- P21/c-phase HfO<sub>2</sub> with 3.12% of cation sites Al, 3.12% of cation sites Gd and 1.56% of O sites vacant to compensate charge, stress-free, one quasi-random Hf30AlGdO63 cell: r2SCAN+rVV10 mean static relative permittivity at constant strain 17.4, smallest principal component of the clamped static dielectric tensor 14.8, intermediate principal value of the clamped static dielectric tensor 18.4, highest principal component of the static clamped-strain permittivity 19.0
- (111)-stacked superlattice of perovskite-structured SrTiO<sub>3</sub> and SrZrO<sub>3</sub>, 3 and 1 cation planes in turn, stress-free, space group P-1, pseudocubic axes a ≤ b ≤ c, single domain at 0 K and fixed strain: PBEsol (remark: the same calculation in r2SCAN+rVV10 missed its lab check; omits the quantum motion that keeps real SrTiO3 non-polar) average total (electronic + ionic) dielectric constant 730, out-of-plane static relative permittivity 183, total (electronic + ionic) dielectric constant along a 494, b-axis static k value 1100, c-axis static dielectric constant 610
- polar orthorhombic (Pca21) HfO2 with Y on 6.25% of the cation sites and compensating vacancies on 1.56% of the O sites, (001) film at -2% biaxial strain, one quasi-random Hf30Y2O63 cell: r2SCAN+rVV10 (remark: not checked against measurements) mean static relative permittivity at constant strain 19.7, static dielectric constant normal to the film at fixed strain 21.5, orientationally averaged ε<sub>∞</sub> 4.68, ε<sub>11</sub>^S (static, a = long axis) 17.4, static relative permittivity ε<sub>r</sub> along the b axis at constant strain 20.4, polar-axis (c) static dielectric constant, strain-clamped 21.5
- tetragonal P42/nmc Hf<sub>0.5</sub>Zr<sub>0.5</sub>O<sub>2</sub> with In and Ta substituting 3.12% and 3.12% of the cations, respectively, stress-free, one quasi-random Hf15Zr15InTaO64 cell: r2SCAN+rVV10 (remark: this method missed its lab check; the cell is held, and may deform if free) mean static relative permittivity at constant strain 74.0, smallest principal component of the clamped static dielectric tensor 17.7, intermediate principal value of the clamped static dielectric tensor 95.6, highest principal component of the static clamped-strain permittivity 108.7
- Mg-substituted m-phase HfO<sub>2</sub> (P21/c) with a Mg cation fraction of 3.12% and a compensating O-vacancy fraction of 1.56%, clamped to the polar phase's (001) plane at -2% biaxial strain, in its own lowest orientation, one quasi-random Hf31MgO63 cell: r²SCAN (remark: not checked against measurements) mean static relative permittivity at constant strain 16.5, out-of-plane static dielectric constant (constant strain, long axis parallel to the film normal, twofold axis perpendicular to it) 14.5, orientationally averaged ε<sub>∞</sub> 4.52, smallest principal component of the clamped static dielectric tensor 14.0, intermediate principal value of the clamped static dielectric tensor 17.5, highest principal component of the static clamped-strain permittivity 18.2
- monoclinic (P21/c) Hf0.5Zr0.5O2 with Y on 12.5% of the cation sites and Nb on 12.5% of the cation sites, stress-free, one quasi-random Hf12Zr12Y4Nb4O64 cell: PBEsol mean static relative permittivity at constant strain 21.1, smallest principal component of the clamped static dielectric tensor 17.0, intermediate principal value of the clamped static dielectric tensor 21.9, highest principal component of the static clamped-strain permittivity 24.3
- Ce-substituted Pca2₁ ZrO<sub>2</sub>, 9.38% of cation sites, stress-free, one quasi-random Zr29Ce3O64 cell: HSE06 mean static relative permittivity at constant strain 27.0, ε<sub>11</sub>^S (static, a = long axis) 22.2, static relative permittivity ε<sub>r</sub> along the b axis at constant strain 28.4, polar-axis (c) static dielectric constant, strain-clamped 30.4
- monoclinic Hf<sub>0.5</sub>Zr<sub>0.5</sub>O<sub>2</sub> (P21/c), clamped to the polar phase's (101) plane at -3% biaxial strain, in its own lowest orientation, one quasi-random Hf16Zr16O64 cell: r²SCAN (remark: not checked against measurements; the monoclinic phase is strongly distorted) mean static relative permittivity at constant strain 25.5, static permittivity normal to the film (at fixed strain, with its long axis at about 45° to the film's normal, its twofold axis in the film's plane and the normal within its acute angle) 20.9, orientationally averaged ε<sub>∞</sub> 4.70, smallest principal component of the clamped static dielectric tensor 16.7, intermediate principal value of the clamped static dielectric tensor 22.1, highest principal component of the static clamped-strain permittivity 37.6
- Be-substituted m-phase Hf<sub>0.5</sub>Zr<sub>0.5</sub>O<sub>2</sub> (P21/c) with a Be cation fraction of 3.12% and a compensating O-vacancy fraction of 1.56%, clamped to the polar phase's (111) plane at +2% biaxial strain, in its own lowest orientation, one quasi-random Zr16Hf15BeO63 cell: r²SCAN (remark: not checked against measurements) mean static relative permittivity at constant strain 20.0, zero-frequency out-of-plane permittivity, strain-clamped, with long axis roughly 55° and twofold axis roughly 55° from the film normal and the normal in the obtuse monoclinic angle 20.2, orientationally averaged ε<sub>∞</sub> 4.77, smallest principal component of the clamped static dielectric tensor 17.4, intermediate principal value of the clamped static dielectric tensor 20.7, highest principal component of the static clamped-strain permittivity 22.0
- Gd-substituted m-phase ZrO<sub>2</sub> (P21/c) with a Gd cation fraction of 12.5% and a compensating O-vacancy fraction of 3.12%, clamped to the polar phase's (111) plane at +2% biaxial strain, in its own lowest orientation, one quasi-random Zr28Gd4O62 cell: PBEsol (remark: not checked against measurements) mean static relative permittivity at constant strain 21.6, zero-frequency out-of-plane permittivity, strain-clamped, with long axis roughly 55° and twofold axis roughly 55° from the film normal and the normal in the obtuse monoclinic angle 21.8, orientationally averaged ε<sub>∞</sub> 5.28, smallest principal component of the clamped static dielectric tensor 18.6, intermediate principal value of the clamped static dielectric tensor 22.4, highest principal component of the static clamped-strain permittivity 23.9
- Ce-doped tetragonal HfO<sub>2</sub> (P42/nmc) with 37.5% of the cation sites substituted, stress-free, one quasi-random Hf20Ce12O64 cell: r2SCAN+rVV10 (remark: this method missed its lab check; the tetragonal cell is distorted, and is tetragonal only on average) mean static relative permittivity at constant strain 30.3, smallest principal component of the clamped static dielectric tensor 24.9, intermediate principal value of the clamped static dielectric tensor 32.3, highest principal component of the static clamped-strain permittivity 33.6
- La-substituted m-phase Hf<sub>0.5</sub>Zr<sub>0.5</sub>O<sub>2</sub> (P21/c) with a La cation fraction of 6.25% and a compensating O-vacancy fraction of 1.56%, clamped to the polar phase's (001) plane at +2% biaxial strain, in its own lowest orientation, one quasi-random Hf15Zr15La2O63 cell: r²SCAN (remark: not checked against measurements) mean static relative permittivity at constant strain 20.0, static permittivity normal to the film at fixed strain, with its long axis in the film's plane and its twofold axis in the film's plane 22.9, orientationally averaged ε<sub>∞</sub> 4.66, smallest principal component of the clamped static dielectric tensor 17.0, intermediate principal value of the clamped static dielectric tensor 20.2, highest principal component of the static clamped-strain permittivity 22.9
- P21/c-phase HfO<sub>2</sub> with 6.25% of the cation sites taken by Sc and 3.12% of the anion sites taken by F, stress-free, one quasi-random Hf30Sc2O62F2 cell: r²SCAN mean static relative permittivity at constant strain 17.3, smallest principal component of the clamped static dielectric tensor 14.5, intermediate principal value of the clamped static dielectric tensor 18.0, highest principal component of the static clamped-strain permittivity 19.4
- tetragonal (P42/nmc) ZrO2 with In on 6.25% of the cation sites and compensating vacancies on 1.56% of the O sites, clamped to the polar phase's (111) plane at -2% biaxial strain, in its own lowest orientation, one quasi-random Zr30In2O63 cell: r²SCAN (remark: the same calculation in r2SCAN+rVV10 missed its lab check; the tetragonal cell is distorted, and is tetragonal only on average; linear only in small fields) mean static relative permittivity at constant strain 37.3, static permittivity normal to the film at fixed strain, with its fourfold axis at about 55° to the film's normal 42.6, smallest principal component of the clamped static dielectric tensor 18.9, intermediate principal value of the clamped static dielectric tensor 40.2, highest principal component of the static clamped-strain permittivity 52.8
- polar orthorhombic (Pca21) ZrO2 with Y on 12.5% of the cation sites, Ti on 6.25% of the cation sites and compensating vacancies on 3.12% of the O sites, stress-free, one quasi-random Zr26Y4Ti2O62 cell: LDA (remark: the polar phase is strongly distorted) mean static relative permittivity at constant strain 27.9, ε<sub>11</sub>^S (static, a = long axis) 22.3, static relative permittivity ε<sub>r</sub> along the b axis at constant strain 27.8, polar-axis (c) static dielectric constant, strain-clamped 33.7
- tetragonal P42/nmc Hf<sub>0.5</sub>Zr<sub>0.5</sub>O<sub>2</sub> with Mg substituting 6.25% of the cation sites and charge-compensating vacancies on 3.12% of the O sites, clamped to the polar phase's (001) plane at +2% biaxial strain, in its own lowest orientation, one quasi-random Hf15Zr15Mg2O62 cell: r2SCAN+rVV10 (remark: this method missed its lab check; the tetragonal cell is distorted, and is tetragonal only on average) mean static relative permittivity at constant strain 37.9, out-of-plane static dielectric constant (constant strain, c axis in plane) 40.9, smallest principal component of the clamped static dielectric tensor 20.4, intermediate principal value of the clamped static dielectric tensor 39.8, highest principal component of the static clamped-strain permittivity 53.5
- tetragonal (P42/nmc) HfO2, clamped to the polar phase's (111) plane at -1% biaxial strain, in its own lowest orientation: LDA (remark: the same calculation in r2SCAN+rVV10 missed its lab check; functionals disagree widely) mean static relative permittivity at constant strain 63.7, static permittivity normal to the film at fixed strain, with its fourfold axis at about 55° to the film's normal 91.5, smallest principal component of the clamped static dielectric tensor 18.1, intermediate principal value of the clamped static dielectric tensor 48.8, highest principal component of the static clamped-strain permittivity 124.3
- Ti-doped m-HfO<sub>2</sub> (P21/c), 37.5 cat% Ti, stress-free, one quasi-random Hf20Ti12O64 cell: LDA mean static relative permittivity at constant strain 22.9, smallest principal component of the clamped static dielectric tensor 17.2, intermediate principal value of the clamped static dielectric tensor 23.8, highest principal component of the static clamped-strain permittivity 27.7
- tetragonal P42/nmc ZrO<sub>2</sub> with Ba substituting 3.12% of the cation sites and charge-compensating vacancies on 1.56% of the O sites, clamped to the polar phase's (111) plane at -1% biaxial strain, in its own lowest orientation, one quasi-random Zr31BaO63 cell: PBEsol (remark: the same calculation in r2SCAN+rVV10 missed its lab check; linear only in small fields) mean static relative permittivity at constant strain 59.6, static permittivity normal to the film at fixed strain, with its fourfold axis at about 55° to the film's normal 76.1, smallest principal component of the clamped static dielectric tensor 22.9, intermediate principal value of the clamped static dielectric tensor 57.7, highest principal component of the static clamped-strain permittivity 98.4
- tetragonal (P42/nmc) ZrO2 with Ta on 12.5% of the cation sites and N on 6.25% of the anion sites, stress-free, one quasi-random Zr28Ta4O60N4 cell: r²SCAN (remark: the same calculation in r2SCAN+rVV10 missed its lab check) mean static relative permittivity at constant strain 50.9, smallest principal component of the clamped static dielectric tensor 19.2, intermediate principal value of the clamped static dielectric tensor 63.1, highest principal component of the static clamped-strain permittivity 70.4
- cation-codoped polar orthorhombic Hf<sub>0.5</sub>Zr<sub>0.5</sub>O<sub>2</sub> containing Sc (3.12% of cation sites) and Ta (3.12% of cation sites), stress-free, one quasi-random Hf15Zr15ScTaO64 cell: r2SCAN+rVV10 mean static relative permittivity at constant strain 23.1, ε<sub>11</sub>^S (static, a = long axis) 20.3, static relative permittivity ε<sub>r</sub> along the b axis at constant strain 25.0, polar-axis (c) static dielectric constant, strain-clamped 24.0
- anatase TiO2 with 2 Nd for Ti and 1 O vacancy in 16 formula units, lowest arrangement found, stress-free, space group P1, the ideal anatase cell's axes a ≤ b, single domain at 0 K and fixed strain: r2SCAN+rVV10 with PBEsol's Born charges and ε∞ (remark: this method missed its lab check; functionals disagree over twofold along one direction; the cell is polar, so this may be a frozen ferroelectric's response) average total (electronic + ionic) dielectric constant 35.0, total (electronic + ionic) dielectric constant along a 33.4, b-axis static k value 48.9, c-axis static dielectric constant 22.8
- rutile TiO<sub>2</sub> supercell (16 formula units) with 1 Sc substituting for Ti and 1 F for O, lowest arrangement found, stress-free, space group Cm, the ideal rutile cell's axes a ≤ b, single domain at 0 K and fixed strain: r2SCAN+rVV10 with PBEsol's Born charges and ε∞ (remark: this method missed its lab check; a very soft mode makes the permittivity uncertain along one axis; functionals disagree on how polar it is; the cell is polar, so this may be a frozen ferroelectric's response; undoped rutile TiO2 comes out much too soft) average total (electronic + ionic) dielectric constant 468, total (electronic + ionic) dielectric constant along a 393, b-axis static k value 393, c-axis static dielectric constant 620
- tetragonal P42/nmc HfO<sub>2</sub> with In substituting 18.8% of the cation sites and charge-compensating vacancies on 4.69% of the O sites, stress-free, one quasi-random Hf26In6O61 cell: r2SCAN+rVV10 (remark: this method missed its lab check; the tetragonal cell is distorted, and is tetragonal only on average) mean static relative permittivity at constant strain 23.2, smallest principal component of the clamped static dielectric tensor 21.6, intermediate principal value of the clamped static dielectric tensor 22.8, highest principal component of the static clamped-strain permittivity 25.2